Calculated properties

Er2Co12P7 [P-6] by DFT-r2SCAN → mean Bader atomic volume of erbium 13.2 Å^3, mean Bader atomic volume of cobalt 10.3 Å^3, mean Bader atomic volume of phosphorus 13.6 Å^3